{"formula": "Rb2SrSbI", "sg": "No. 129", "xc": "optB86b-vdW", "enthalpy of formation [eV/atom]": -1.07}
{"formula": "YInS2 (yttrium indium sulfide)", "sg": "No. 166", "xc": "r2SCAN+rVV10", "remark": "the crystal is unstable", "reaction energy for loss of solid sulfur [eV per S atom]": 0.89}
{"formula": "intermetallic Mn4PdCu", "sg": "No. 123", "xc": "DFT-r2SCAN", "highest magnetic moment on any atom [Bohr magnetons]": 3.85, "saturation magnetization [T]": 0.00, "absolute value of the spin polarization at EF [%]": 0.0, "energy advantage of parallel spin alignment over the best alternative arrangement [meV per magnetic atom]": -293}
{"formula": "intermetallic Ta4Ir3Pd", "sg": "No. 123", "xc": "DFT-r2SCAN", "enthalpy of formation [eV/atom]": -0.56}